First-principles data

formula	symmetry	functional	DOS(E_F) [per eV per atom]
InLa8	C2/m, No. 12	r²SCAN	1.32
Bi3Sn2Ba3	C2/m, No. 12	r²SCAN+rVV10	0.49
Zn4Cu3Ti	P4/mmm, No. 123	r²SCAN	0.35
Ca2Cu3ZnGa4	P-4m2	r²SCAN	0.39